Simulation summary

Calculations on the band of the bend of CH bonded to two C and Ru (mixed with the Si-O stretch of OH bonded to Ru and Si; the 5th highest in wavenumber of 5 such; 7 modes per cell) at the reacting site before the step O-Ru(C5H5)* + HCOOH → O-Ru(O2CH)* + CpH (earlier: RuCp2 binds at O-H and loses Cp as CpH) on hydroxylated (101) face of α-cristobalite SiO2 with 4.9 OH nm⁻² present as single silanols (1.6 nm² surface cell) with r2SCAN+rVV10 yield an assigned motion's contribution to the vibrational band of 66 %.